Calculated properties

## Cu (copper) (Fm3̄m, #225), H bound to a monovacancy, hydrogen with 5 Cu in its first coordination shell
r²SCAN results
closest H-Cu contact: 1.80 Å
distance from H to the nearest ideal Cu lattice site (vacant): 1.69 Å